gaseous LaCl2(OEt), name: dichloro(ethoxo)lanthanum / ωB97M-V//ωB97X-D3(BJ) / O 2p weight in the hole orbital created by vertical ionization 63 % / H 1s weight in the hole orbital created by vertical ionization 15 % / Cl 3p weight in the hole orbital created by vertical ionization 11 % / C 2p weight in the hole orbital created by vertical ionization 7 % / r.m.s. radius of the orbital that loses an electron on vertical ionisation 1.9 Å